Task: estimate the r2SCAN meta-GGA result for C2MnRe4 in P-3m1.
Answer: maximum local moment m_max 3.55 Bohr magnetons, μ_0M_s 0.00 T, modulus of the electron spin polarization P(EF) 0.0 % and ferromagnetic stabilization energy relative to the lowest competing magnetic order -88 meV per magnetic atom

Q: What does r2SCAN+rVV10 give for CuFeSe2 in I-42d?
A: The maximum local moment m_max is 3.41 Bohr magnetons, the μ_0M_s is 0.00 T and the ferromagnetic stabilization energy relative to the lowest competing magnetic order is -351 meV per magnetic atom.

Q: What does optB86b-vdW give for Br4IrO2Os in C2/m (remark: the magnetic order is undecided)?
A: The maximum local moment m_max is 0.13 Bohr magnetons, the μ_0M_s is 0.01 T and the ferromagnetic stabilization energy relative to the lowest competing magnetic order is 4 meV per magnetic atom.

Task: estimate the r2SCAN meta-GGA result for MgO6Ta2Tl in R3.
Answer: maximum local moment m_max 0.23 Bohr magnetons, μ_0M_s 0.09 T, modulus of the electron spin polarization P(EF) 91 % and ferromagnetic stabilization energy relative to the lowest competing magnetic order 13 meV per magnetic atom

Q: What does r2SCAN+rVV10 give for Ba3SnN in P63/mmc?
A: The maximum local moment m_max is 0.38 Bohr magnetons, the μ_0M_s is 0.06 T, the modulus of the electron spin polarization P(EF) is 48 % and the ferromagnetic stabilization energy relative to the lowest competing magnetic order is 7 meV per magnetic atom.

Task: estimate the r2SCAN+rVV10 result for CrHS2 in R3m.
Answer: maximum local moment m_max 2.73 Bohr magnetons, μ_0M_s 0.00 T and ferromagnetic stabilization energy relative to the lowest competing magnetic order -4 meV per magnetic atom

Q: What does r2SCAN meta-GGA give for CuO4Pt3 in Pmmm?
A: The maximum local moment m_max is 0.42 Bohr magnetons, the μ_0M_s is 0.09 T, the modulus of the electron spin polarization P(EF) is 36 % and the ferromagnetic stabilization energy relative to the lowest competing magnetic order is 5 meV per magnetic atom.

Task: estimate the r2SCAN meta-GGA result for In3Th5 in I4/mcm.
Answer: maximum local moment m_max 0.29 Bohr magnetons, μ_0M_s 0.13 T, modulus of the electron spin polarization P(EF) 3 % and ferromagnetic stabilization energy relative to the lowest competing magnetic order 14 meV per magnetic atom

Q: What does r2SCAN meta-GGA give for FePb2Zr6 in P-62m?
A: The maximum local moment m_max is 1.86 Bohr magnetons, the μ_0M_s is 0.00 T, the modulus of the electron spin polarization P(EF) is 0.0 % and the ferromagnetic stabilization energy relative to the lowest competing magnetic order is -13 meV per magnetic atom.

Q: What does r2SCAN meta-GGA give for rhombohedral NiO3Pr (remark: 4f moments left out)?
A: The maximum local moment m_max is 0.98 Bohr magnetons, the μ_0M_s is 0.21 T, the modulus of the electron spin polarization P(EF) is 100 % and the ferromagnetic stabilization energy relative to the lowest competing magnetic order is 16 meV per magnetic atom.

Q: What does r2SCAN+rVV10 give for molybdenum(VI) sulfide in P-1?
A: The maximum local moment m_max is 0.76 Bohr magnetons, the μ_0M_s is 0.00 T and the ferromagnetic stabilization energy relative to the lowest competing magnetic order is -202 meV per magnetic atom.

Q: What does r2SCAN meta-GGA give for GaPt2Ti in I4/mmm?
A: The maximum local moment m_max is 0.47 Bohr magnetons, the μ_0M_s is 0.17 T, the modulus of the electron spin polarization P(EF) is 29 % and the ferromagnetic stabilization energy relative to the lowest competing magnetic order is 13 meV per magnetic atom.

Q: What does r2SCAN+rVV10 give for rock-salt manganese monotelluride?
A: The maximum local moment m_max is 4.38 Bohr magnetons, the μ_0M_s is 0.00 T and the ferromagnetic stabilization energy relative to the lowest competing magnetic order is -85 meV per magnetic atom.
As measured, MnTe (NiAs type, P63/mmc) has an ordered moment of 5 μB (for Mn).

Q: What does r2SCAN meta-GGA give for Sb3Y4 in I-43d?
A: The maximum local moment m_max is 0.31 Bohr magnetons, the μ_0M_s is 0.16 T, the modulus of the electron spin polarization P(EF) is 27 % and the ferromagnetic stabilization energy relative to the lowest competing magnetic order is 12 meV per magnetic atom.

Q: What does r2SCAN+U give for Li3CrO3F in Pmmm (remark: the magnetic order is undecided)?
A: The maximum local moment m_max is 1.82 Bohr magnetons, the μ_0M_s is 0.36 T, the modulus of the electron spin polarization P(EF) is 100 % and the ferromagnetic stabilization energy relative to the lowest competing magnetic order is 0.0 meV per magnetic atom.

Task: estimate the r2SCAN meta-GGA result for F4FeITl2 in P4/mmm.
Answer: maximum local moment m_max 3.94 Bohr magnetons, μ_0M_s 0.00 T and ferromagnetic stabilization energy relative to the lowest competing magnetic order -138 meV per magnetic atom